Calculated properties

## surface reaction NHN_ads → NH_ads + N_ads on single-crystal Ru(0001)
harmonic transition-state theory on RPBE//rev-vdW-DF2 results
decadic logarithm of the forward rate coefficient in s⁻¹ at 200 °C: 5.6
decadic logarithm of the forward rate coefficient in s⁻¹ at 300 °C: 6.9
decadic logarithm of the forward rate coefficient in s⁻¹ at 400 °C: 7.9
log10 of the site-normalized backward rate constant in s⁻¹ at unit coverages, 300 °C: -11.4

## Al(CH3)3Br* → Al(CH3)2Br* + CH3* on Mo(321)
harmonic transition-state theory on rev-vdW-DF2 results
remark: this method missed its lab check on barriers; the saddle is mainly another motion than the bond's breaking
decadic logarithm of the forward rate coefficient in s⁻¹ at 200 °C: 10.6
decadic logarithm of the forward rate coefficient in s⁻¹ at 300 °C: 10.9
decadic logarithm of the forward rate coefficient in s⁻¹ at 400 °C: 11.1
log10 of the site-normalized backward rate constant in s⁻¹ at unit coverages, 300 °C: -2.1